Calculated properties

[DFT-PBEsol] HfZrTi2Ge4Si4 (C2, #5), -2.4% [100] uniaxial strain: distance from hafnium to the furthest atom in its first coordination sphere = 2.891 angstrom, average strain perpendicular to the loading direction = 0.470 %